Computed values

RPBE run on CoSmC₂(100) surface (Amm2, orthorhombic) finished: adsorption energy of H by RPBE = -0.61 eV, adsorption energy of N by RPBE = 0.24 eV, adsorption energy of H less that of N by RPBE = -0.85 eV
RPBE run on Pt₃U(112) surface (I4/mmm, tetragonal) finished: adsorption energy of H by RPBE = -0.31 eV, adsorption energy of CO by RPBE = -0.94 eV, adsorption energy of H less that of CO by RPBE = 0.63 eV
RPBE run on Ni₂SmSi₂(103) surface (I4/mmm, tetragonal) finished: adsorption energy of H by RPBE = -0.31 eV, adsorption energy of N by RPBE = -0.63 eV, adsorption energy of H less that of N by RPBE = 0.32 eV
RPBE run on CsCl-type nickel monoaluminide(110) surface finished: adsorption energy of H by RPBE = -0.16 eV, adsorption energy of CO by RPBE = -0.85 eV, adsorption energy of H less that of CO by RPBE = 0.70 eV
RPBE run on RuThSi(001) surface (P4/nmm, tetragonal) finished: adsorption energy of H by RPBE = -0.23 eV
RPBE run on Al₄Ni₃Co₂(101̄0) surface (P3̄1m, trigonal) finished: adsorption energy of H by RPBE = -0.38 eV, adsorption energy of CH3 by RPBE = 0.97 eV, adsorption energy of H less that of CH3 by RPBE = -1.36 eV
RPBE run on ScCu4In (F-43m), (111) surface finished: adsorption energy of H by RPBE = -0.34 eV, adsorption energy of CH3 by RPBE = 1.04 eV, adsorption energy of H less that of CH3 by RPBE = -1.38 eV
RPBE run on Cu₂As(001) surface (P4/nmm, tetragonal) finished: adsorption energy of H by RPBE = 0.52 eV, adsorption energy of CH3 by RPBE = 1.34 eV, adsorption energy of H less that of CH3 by RPBE = -0.82 eV